At the r²SCAN+D3(BJ) level, AgGaSSe (R3m) shows a near-Fermi-level density of states (DOS, window half-width ≈ 0.2 eV) of 0.466 states/eV per atom.

According to r2SCAN, NbWRhAl (P4mm) has a near-Fermi-level density of states (DOS, window half-width ≈ 0.2 eV) of 0.736 states/eV per atom, an avg. Fermi velocity vF of 3.229 10⁵ m/s, an unscreened plasma energy averaged over polarisation directions of 4.158 eV, an intraband plasma frequency ωp (E ∥ ab) of 4.637 eV, a ħω_p,c of 2.978 eV and a ρ0λ averaged over transport directions of 11.17 10⁻¹⁶ Ω m².

In the lab, unstrained SrRuO3 (perovskite, Pnma) shows an ordered moment of 1.4 μB (for Ru, neutron diffraction). At the TASK level, tetragonal perovskite monostrontium ruthenate (I4/mcm) (biaxially strained by -0.5% in the (110) plane) shows a near-Fermi-level density of states (DOS, window half-width ≈ 0.2 eV) of 0.270 states/eV per atom, a degree of spin polarisation around EF of -72.87 % and a maximum local spin moment of 1.498 Bohr magnetons.

At the PBEsol level, Hf2GaSb3 (P-4m2) shows a near-Fermi-level density of states (DOS, window half-width ≈ 0.2 eV) of 0.372 states/eV per atom.

According to HSE06, Ca2PtAu (Amm2) has a near-Fermi-level density of states (DOS, window half-width ≈ 0.2 eV) of 0.324 states/eV per atom and an avg. Fermi velocity vF of 6.815 10⁵ m/s.

At the PBEsol level, Rh3PtAl4 (Pmmm) shows a near-Fermi-level density of states (DOS, window half-width ≈ 0.2 eV) of 0.270 states/eV per atom.

At the optB88-vdW level, Ga2C (P63/mmc) shows a near-Fermi-level density of states (DOS, window half-width ≈ 0.2 eV) of 0.106 states/eV per atom.

At the mBEEF level, Sc4BiSb3 (Cmmm) shows a near-Fermi-level density of states (DOS, window half-width ≈ 0.2 eV) of 0.155 states/eV per atom.

According to r2SCAN, infinite-layer CaCuO2 (biaxially strained by +2% in the (100) plane) has a near-Fermi-level density of states (DOS, window half-width ≈ 0.2 eV) of 0.174 states/eV per atom, an avg. Fermi velocity vF of 6.805 10⁵ m/s, a strain energy Es of 6.551 meV/atom and a mean in-plane normal stress in the tension-positive convention of 4.308 GPa.

According to PBEsol, Ba2Sr2Zn (P4/mmm) has a near-Fermi-level density of states (DOS, window half-width ≈ 0.2 eV) of 1.263 states/eV per atom, a VRH shear modulus G of 7.90 GPa, a VRH-averaged elastic modulus E of 20.06 GPa, an elastic tensor component C11 of 28.06 GPa, an elastic tensor component C12 of 8.69 GPa and an elastic tensor component C13 of 6.86 GPa.

At the LDA level, Ti2AgH2 (I4/mmm) (on the lattice of Ti2FeH2) shows a near-Fermi-level density of states (DOS, window half-width ≈ 0.2 eV) of 0.977 states/eV per atom.

According to HISS+SOC, CaAuNiGe2 (I-4m2) has a near-Fermi-level density of states (DOS, window half-width ≈ 0.2 eV) of 0.360 states/eV per atom.